At the r²SCAN level, FrPbCO₃F (112̄0) (#187) (d_slab = 5.4 Å) shows a calculated band gap of 4.10 eV.
According to HSE, Zr₆Ru₅Pd (#71) has a calculated band gap of 0.00 eV.
At the vdW-DF2 level, the (100) surface of Pd2Cu2InSn (I4mm) (7.5 Å film) shows a calculated band gap of 0.00 eV.
According to GGA-PBEsol, the (100) surface of Ni4Cu3 (I4/mmm) (4.9 Å film) has a calculated band gap of 0.00 eV.
According to HSE, Ba2ZnSb2 (Cmc21) has a calculated band gap of 0.82 eV.
According to GGA-PBEsol, the (10-10) surface of AuCrTe2 (R-3m) (6.8 Å film) has a calculated band gap of 0.00 eV.
At the HSE level, HfGeO₄ (1 0 0) (#125) (d_slab = 7.6 Å) shows a calculated band gap of 5.28 eV.
At the HSEsol level, Cu₂CdSiS₂Te₂ (1 1 0) (#42) (d_slab = 8.6 Å) shows a calculated band gap of 1.09 eV.